When the indium–hydrogen complex (In_Hf–H_i) in m-hafnium(IV) oxide (total magnetization (μB): 1 for q = -1, 0 for q = -2, metastable minimum for q = -1) is calculated with DD-r2SCAN (remark: one charge is never the lowest (negative U); the pair isn't bound at some charges), the configuration coordinate displacement ΔQ for the -1/-2 transition is 3.67 amu^½ Å and the largest atomic displacement between the -1 and -2 charge states is 0.53 Å. When the reaction Ru(dmbd)(CO)3* → Ru(dmbd)(CO)2* + CO* on Ru(10-15) (dmbd: 2,3-dimethylbutadiene) is calculated with RPBE//rev-vdW-DF2 (remark: this method puts whole depositions too far uphill; a bond is so stretched that an adsorbate may be little more than its pieces), the reaction energy E_rxn, non-interacting separate adsorbates is -1.01 eV. We ran r2SCAN meta-GGA on an In atom (with a share of the trapped electrons; neighbours O at 2.10, 2.15, 2.32 and 2.49 Å; nearest metal Zn at 2.54 Å; 1.97 Å from the defect) at an O vacancy with one H 2.2 Å away (charge -1; as H on metal; the missing O was bonded to 2 In and 1 Zn; the metals nearest to the vacant site are Zn at 1.7 Å, In at 2.0 Å, In at 2.4 Å, Zn at 2.9 Å and Ga at 3.5 Å) in a-In–Ga–Zn–O with cation ratio In:Ga:Zn = 2:1:2 (remark: a learned potential made the glass; metals trap two of the electrons, and in HSE06 such forms are almost never as stable as charge +1) and found that its increase in s-electron count within the atomic sphere relative to the same atom without the defect is 0.21. When the reaction Cu(hfac)(cod)(g) + Al(CH3CH(CH2)CH3)3(g) → CuAl(s) + cod(g) + 1/3 CH3C(CH2)CH3(g) + 14/3 CH2CCH2(g) + 5/3 CO(g) + 1/3 H2O(g) + 6 HF(g) (cod: 1,5-cyclooctadiene, hfac: hexafluoroacetylacetonate) is calculated with rev-vdW-DF2 (remark: this method missed its lab check, putting depositions too far uphill), the ΔEel for the reaction is 9.63 eV, the ΔG_rxn (200 °C, each gas at 1 bar) is -0.43 eV, the ΔG_rxn (300 °C, each gas at 1 bar) is -2.31 eV and the ΔG_rxn (400 °C, each gas at 1 bar) is -4.19 eV. When the gas-phase abstraction MoH2(EtCp)2 + O → MoH(EtCp)2 + OH is calculated with ωB97X-D3(BJ), the Hirshfeld atomic charge of molybdenum in product 1 is 0.36 e, the newly formed O–H bond distance in product 2 is 0.98 Å, the Mayer bond order between the newly bonded O and H atoms in the second product is 0.99 and the Hirshfeld charge at the O center of the second product is -0.17 e. We ran r2SCAN meta-GGA on the iron–magnesium complex (Fe_Ga–Mg_Ga) in monoclinic gallium sesquioxide (most stable geometry for each charge state) (remark: the supercell may bias an open shell's anisotropy; not checked against measurements) and found that its lowest principal value of the elastic dipole tensor for q = -1, EF = E_VBM (positive = expansive) is 5.3 eV, its intermediate principal value of the elastic dipole tensor (positive = expansive) for charge state -1, Fermi level at the VBM is 5.6 eV and its largest eigenvalue of the defect force-dipole tensor at charge -1, with the Fermi level at the valence band edge (positive when the defect expands the lattice) is 6.1 eV. When the reaction O-H* + Co(acac)2 → O-Co(acac)* + Hacac (first ligand exchange) on OH-terminated α-cristobalite SiO2(101), 4.9 single SiOH/nm² (lateral cell area of 1.63 nm²) is calculated with r2SCAN+rVV10 (remark: this method missed its lab check on barriers), the Ea from the adsorbed state is 0.42 eV, the reverse reaction barrier relative to the adsorbed product state is 0.00 eV and the overall reaction barrier, maximum energy rise from any state to a subsequent state, including product desorption is 1.59 eV. We ran PBEsol ΔSCF on r2SCAN geometries on Si on Ga's site next to Si on Ga's site in zinc-blende GaP in F-43m (charge 0, atom: Si with 4 P at 2.27 to 2.56 Å and 1 Si at 2.54 Å, part of the defect) (remark: such values missed their lab check; one k-point can split like atoms by about 0.3 eV; the frozen core may make Si's shifts 10 to 20% too large) and found that its Si 2p BE shift referenced to the silicon-on-gallium defect with charge +1 is -0.71 eV.